Calculated properties

Crystal	Symmetry	Case	Theory	Result
tetragonal ruthenium iron aluminum carbide RuFe2AlC	P4/mmm	parallel spins	N12	average DOS within approximately ±0.4 eV of the Fermi level 0.961 states/eV per atom; spin polarization P close to the Fermi level -32.63 %; largest local magnetic moment (spin contribution) 0.583 μB
orthorhombic FeCoPtNi5 intermetallic	Pmm2	-	EAM (force field)	G_VRH 67.59 GPa; isotropic Young's modulus in the Voigt–Reuss–Hill (VRH) scheme 180.6 GPa; Poisson's ratio (Hill) 0.336; polycrystalline longitudinal sound velocity 4.957 km/s; transverse elastic wave velocity in the polycrystal 2.462 km/s; ΘD (elastic) 367.3 K